Computed values

Calculations on NiRuGaAl (Pmmm) with DFT (r2SCAN) yield a hyperbolic spectral bandwidth Δ(ħω) of 0.00 eV and an average interband dielectric loss factor ε″ over the 800–2500 nm band of 19. Calculations on PrNiGa2 (Cmmm) with DFT (r2SCAN) yield an elastic constant C11 of 180 GPa, an elastic constant C12 of 53.1 GPa, an elastic constant C13 of 53.4 GPa, an elastic constant C22 of 193 GPa, an elastic constant C23 of 63.7 GPa and an elastic constant C33 of 153 GPa. With DFT (r2SCAN), we obtain for Ag3SnF8 (C222) a plasma energy of 0.58 eV, an RMS Fermi velocity of 0.73 ×10⁵ m/s, a ρλ of 143 ×10⁻¹⁶ Ω m², a lowest Drude plasma frequency of 0.19 eV, a largest principal value of ωp of 0.78 eV and a resistivity–mean free path product along the best axis of 88.2 ×10⁻¹⁶ Ω m². With DFT (r2SCAN), we obtain for Zr3Ni2IrAl3 (P-62m) a C_abs/V of a small sphere in water (400–700 nm) of 14 μm²/μm³ and a C_abs/V of a small sphere in water (700–1350 nm) of 4.6 μm²/μm³. With DFT (r2SCAN), we obtain for CrRu2Ir5 (Fmm2) (remark: metallic, and in good metals electrons carry most of the heat) a bulk-to-shear modulus ratio of 1.93, a speed of longitudinal sound waves of 5.53 km/s, a vt of 3.06 km/s, a mean sound velocity vm of 3.41 km/s, a Debye temperature of 423 K and a minimum lattice thermal conductivity κ_min of 1.1 W m-1 K-1. With r²SCAN+rVV10, we obtain for Ba2YIn2Bi4 (C2/m) (remark: metallic, and in good metals electrons carry most of the heat) a bulk-to-shear modulus ratio of 2.54, a speed of longitudinal sound waves of 2.59 km/s, a vt of 1.32 km/s, a mean sound velocity vm of 1.47 km/s, a Debye temperature of 134 K and a minimum lattice thermal conductivity κ_min of 0.27 W m-1 K-1. With DFT (r2SCAN), we obtain for SrAu4Ga2Sn (R-3m) a gold 5d occupation number per atom of 9.6, an Au 5d-band center vs. EF (occupied states) of -4.91 eV, a gallium 4s occupation number per atom of 1.5, a Ga 4s-band center vs. EF (occupied states) of -6.42 eV, a gallium 4p occupation number per atom of 2.3 and a Ga 4p-band center vs. EF (occupied states) of -3.68 eV. With DFT (r2SCAN), we obtain for ScAg4 (I4/m) a L* value of 80, an a* (CIELAB colour) of -2, a colour coordinate b* of 7 and a metric chroma C*ab of 7.